Computed values

Q: What does DFT (r2SCAN) give for MoS2: monolayer MoS2 with 2 O and 2 H added, and 2 S removed, structure 5e2f5c?
A: The energy relative to the initial configuration is -2.61 eV.

Task: estimate the PBEsol result for Si: silicon with 3 P added and 4 Si removed, in charge state +1, structure 2c4a44.
Answer: energy relative to the initial configuration -1.52 eV

Q: What does PBEsol give for Al2O3: α-Al2O3 with 2 N added and 1 O removed, in charge state −2, structure a189a6?
A: The energy relative to the initial configuration is 0.03 eV.

Task: estimate the PBEsol result for ZrO2: monoclinic ZrO2 with 2 N and 3 H added, in charge state +1, structure da7dd2.
Answer: energy relative to the initial configuration 0.62 eV

Task: estimate the DFT (r2SCAN) result for In2O3: In2O3 with 1 Ga, 1 O and 1 H added, and 1 In removed, in charge state +1, structure 5a73bb.
Answer: energy relative to the initial configuration -0.37 eV

Task: estimate the PBEsol result for HfO2: monoclinic HfO2 with 1 O and 1 H added, in charge state +1, structure 25fab2.
Answer: energy relative to the initial configuration 0.40 eV

Task: estimate the PBEsol result for GaN: GaN with 1 F, 1 Mg and 2 H added, and 1 Ga and 1 N removed, in charge state +1, structure c75501.
Answer: energy relative to the initial configuration -2.41 eV

Q: What does PBEsol give for CdTe: CdTe with 2 Cl added and 3 Te removed, in charge state +2, structure d85f4b?
A: The energy relative to the initial configuration is -0.44 eV.

Task: estimate the PBEsol result for AlN: AlN with 2 C and 1 H added, structure 8a3ea8.
Answer: energy relative to the initial configuration -0.41 eV

Q: What does PBEsol give for SiO2: α-quartz with 1 C, 1 Na and 1 O added, in charge state +1, structure 3c97b1?
A: The energy relative to the initial configuration is 0.26 eV.

Task: estimate the PBEsol result for MgO: MgO with 3 N added, in charge state +1, structure af37dc.
Answer: energy relative to the initial configuration 1.27 eV

Task: estimate the PBEsol result for Ru: the Ru(0001) surface with 1 C, 2 N and 2 H added, structure d82bbb.
Answer: energy relative to the initial configuration -3.72 eV